| Formula | System | Method | Remark | Energy difference between substitutional B and the most stable state of B there [eV] | Energy difference between interstitial B and the most stable state of B there [eV] |
|---|---|---|---|---|---|
| B diffusion along the coincidence interface of Rh(111) with TiN(001) | 16:11 coincidence cell, rotation angle 4.3°, TiN strained by 2.4% and -0.8% | r²SCAN | this method missed its lab check; an idealized interface | 1.22 | 0.00 |
| B diffusion along the coincidence interface of Cu(111) with β-Si3N4(0001) | matched at 9:1 surface cells, rotated by 0°, Si3N4 strained by -0.3% and -0.3% | r²SCAN | this method missed its lab check; an idealized interface | 0.11 | 0.00 |